DFT results

Within r2SCAN, Ga<sub>2</sub>TaAsO<sub>8</sub> (No. 65) is found to have a unit-cell edge length a of 6.301 angstrom, a b-axis lattice constant of 6.522 angstrom, a length of lattice vector c of 5.947 angstrom, a volumetric mass density of 7.111 g cm⁻³ and a mean NN distance of 1.888 angstrom.
Cu2CrS4 (I-42m) was studied in r2SCAN+rVV10, where its unit-cell edge length a equals 5.217 angstrom, its length of lattice vector c equals 9.947 angstrom, its volumetric mass density equals 3.771 g cm⁻³, its mean NN distance equals 2.161 angstrom and its average distance from Cu to its 4 nearest neighbors equals 2.250 angstrom.